Computed values

formula & space group & case & method & remark & result \\
\hline
wurtzite ZnO & - & Mo$_\text{Zn}$, charge state +3, 1 unpaired electron, free-carrier scattering neglected, defect concentration 1 × 10²⁰ cm⁻³ & r2SCAN + T-matrix and Boltzmann transport & this method missed its lab check on dopants that give free carriers; the defect's scattering is probably a little low; leaves out scattering by the defect's spin or reorientation & average phonon-defect relaxation rate 1/τ at 1.5 THz, force-constant change only 53 ns⁻¹; average phonon-defect relaxation rate 1/τ at 2 THz, force-constant change only 140 ns⁻¹; average phonon-defect relaxation rate 1/τ at 3 THz, force-constant change only 100 ns⁻¹; average phonon-defect relaxation rate 1/τ at 4 THz, force-constant change only 100 ns⁻¹ \\
amorphous Si$_{36}$F$_{8}$O$_{68}$ representing fluorosilicate glass (SiOF) with 7 at.% F & - & reaction Si-F + H2S → Si-SH + HF of one molecule with one Si-F bond, for one representative 1.58 Å bond, attacked Si with Si–F 1.58 Å and Si–O 1.61, 1.61 and 1.61 Å, leaving F bonded to 1 Si & r2SCAN+rVV10 & barely checked against measurements; the glass is a bond-switching model; probably about 0.2 eV too low, to judge by coupled cluster on molecules & reaction barrier measured from the free molecule and the empty glass 1.76 eV; barrier height from the molecule's lowest-energy configuration adjacent to the bond 1.02 eV \\
Hf-O bond-breaking reaction in wet etching of Hf silicate by aqueous H$_{3}$PO$_{4}$ (cluster model HfF$_{3}$-OSi(OH)$_{3}$) & - & 1 M etchant, 3 more waters treated explicitly, bond from the metal to the incoming group forms first & PBE0-D3(BJ)/SMD//B3LYP-D4 & this method missed its lab check; the change with temperature is unreliable; the metal has fewer neighbors than in many solids, so may react far more easily than its film; the metal may hold too few waters; ωB97M-V's barriers on metals are below measured ones; forms with a further bridge, which can be much lower, were left out & log10 of the Eyring rate constant per bond (s⁻¹) at 80 °C and 1 M etchant 5.9; log10 of the Eyring rate constant per bond (s⁻¹) at 160 °C and 1 M etchant 7.1 \\
a-Al$_{2}$O$_{3}$ on a-InGaZnO$_{4}$ & - & In atom (bonded to 5 O at 2.04 to 2.32 Å; 3.2 Å from the defect's centre; 0.9 Å into the amorphous InGaZnO4 from the interface) at an O vacancy with added N (charge +4; spin moment 1 μB; 3.4 Å into the amorphous InGaZnO4 from the interface) in a stack & HSE06 ΔSCF & atoms' shifts narrowly missed their lab check; one small model of the interface; the mean of any spin-split line; includes a wider rearrangement of the stack; an unsure alignment; atoms move off their sites; the defect has rebonded away from its first site & In 3d chemical shift from the average binding energy in the bulk-like region of the amorphous InGaZnO$_{4}$ in the absence of the defect 1.32 eV \\
WC & P$\bar{6}$m2 & Ge$_\text{C}$, chemical potentials bounded by the elemental phases or spontaneous vacancy formation, competing compounds not considered & optB86b-vdW on r2SCAN geometries & not checked against measurements & heat of solution of bulk germanium at the W-rich limit 4.17 eV; heat of solution of bulk germanium at the C-rich limit 4.66 eV \\
ALD surface step HI* + F* → HF* + I* on Rh(111) with 11.9 nm⁻² of preadsorbed F & - & surface cell area 1.01 nm² & r2SCAN+rVV10//rev-vdW-DF2 & the same calculation in rev-vdW-DF2 missed its lab check on clean surfaces' barriers; an adsorbed state may be short-lived; the path may rise further; only an estimate, as no saddle converged; the slab's lower magnetic state isn't used; the top lies below the separated reactants or products & activation energy relative to the separately adsorbed reactants -0.25 eV; reverse E$_{a}$ relative to isolated adsorbed products 2.31 eV \\
β-Ga$_{2}$O$_{3}$ & C2/m & Ge$_\text{Ga}$-Mg$_\text{Ga}$, lowest-energy structure taken separately for each charge & DD-r2SCAN & not checked against measurements & defect relaxation volume for q = 0 1.7 Å^3; biaxial strain coefficient of the formation energy, (001) plane, tensile strain positive, charge state q = 0 -37 meV/%; strain derivative of the defect formation energy under uniaxial tension along [100], charge state 0 -18 meV/% \\
TiSi$_{2}$ & Cmcm & Ir impurity, chemical potentials bounded by the elemental phases or spontaneous vacancy formation, competing compounds not considered & RPBE on r2SCAN geometries & not checked against measurements & activation energy for interstitial diffusion at equilibrium under Ti-rich conditions, referenced to the most stable site 4.91 eV; activation energy for interstitial diffusion at equilibrium under Si-rich conditions, referenced to the most stable site 4.22 eV \\
GaInZnO$_{4}$ & R3m & Al$_\text{Zn}$, ordered cell, q = +1, no phonon-electron scattering, n$_{def}$ = 1e20 cm⁻³, isotropic average & r2SCAN + T-matrix and Boltzmann transport & this method missed its lab check on dopants that give free carriers; the defect's scattering is probably a little low; the real, disordered material conducts heat much less well; probably a little high, from the phonon mesh & excess thermal resistivity at 300 K 4.4 m K/kW \\
carbon interstitial (C_i) in the vicinity of the Al$_{2}$O$_{3}$–4H-SiC(0001) interface & - & 1.0 Å into the amorphous Al2O3 from interface 1, the Si face, (0001), of 4H-SiC against Al2O3, bonded to 1 O + 1 Si at charge +2, bonded to 1 Al + 1 H + 1 O + 1 Si at charge -2 & DFT (r2SCAN) & one site in one model; includes a wider rearrangement of the stack; the same calculation in HSE06 missed its lab check & effective Hubbard correlation energy U of the defect at charge +1 0.63 eV \\
SiClN(CH$_{3}$)$_{2}$* → N(CH$_{3}$)$_{2}$* + SiCl* on Si/Ti-terminated Ti$_{5}$Si$_{3}$(0001) & - & - & RPBE//rev-vdW-DF2 & not checked against measurements; the program warned about an electronic state & Δ$_{r}$E for separately adsorbed species 0.49 eV \\
reaction Hf(CH3OH)(MeCp)2(NH2)* → Hf(MeCp)2(NH2)* + CH3OH* on Hf/N-terminated HfN(100) & - & - & rev-vdW-DF2 & this method puts whole depositions too far uphill & Δ$_{r}$E for separately adsorbed species -0.35 eV \\
surface reaction SiH$_{2}$Cl$_{2}$* → SiH$_{2}$Cl* + Cl* on CsCl-type RuSi (110), Ru/Si-terminated, carrying 7.2 Cl per nm² beforehand & - & surface cell area 0.97 nm² & harmonic transition-state theory on rev-vdW-DF2 & this method missed its lab check on clean surfaces' barriers; the layer rearranges into a higher form than its reference, and a lower one may exist; the saddle has no imaginary mode on a rigid slab; the surface itself rearranges; the saddle is mainly another motion than the bond's breaking & lg(k$_{fwd}$/s⁻¹) at 200 °C 4.8; lg(k$_{fwd}$/s⁻¹) at 300 °C 6.3; lg(k$_{fwd}$/s⁻¹) at 400 °C 7.2 \\
HfO$_{2}$ & Pca2$_{1}$ & N$_\text{O}$-N$_\text{O}$, charge -1, spin 1/2, on the O site with 3 Hf at a mean 2.10 Å and the O site with 4 Hf at a mean 2.18 Å, about C1 symmetry, nucleus: Hf with 6 O at 2.02 to 2.24 Å and 1 N at 2.17 Å, 2.17 Å from the atom with the most spin & r2SCAN on HSE06 geometries & this charge is never the stable one; the electron may be partly the host's own; the isotropic part lacks core polarization & ¹⁷⁷Hf Fermi contact hyperfine interaction -21.2 MHz; ¹⁷⁷Hf dipolar HFC A$_{dip}$ (A∥ = A$_{iso}$ + 2A_dip) -0.73 MHz \\
one He atom on free-standing pristine monolayer 1H-MoSe2 & - & - & RPBE-D3(0) on r2SCAN+rVV10 geometries & r2SCAN+rVV10 missed its lab check on the few such cases measured & energy of physisorption (negative if energetically favourable) -0.016 eV; energy of the local minimum inside the opening referenced to the gas-phase species 4.55 eV \\
an extra S atom in amorphous WN & - & in one cell, at the most stable site, with nearby atoms W 2.33, W 2.39, W 2.46, W 2.68 Å away, without zero-point energy & PBEsol on rescaled r2SCAN geometries & not checked against measurements; the glass itself settled at a site, which makes this unsure; a most stable site has a host atom moved to another place, and a lower one may have been missed; a learned potential made the glass & solution energy E$_{s}$ per dissolved atom at the energetically preferred site, from S$_{2}$ gas (spin S = 1) -1.48 eV \\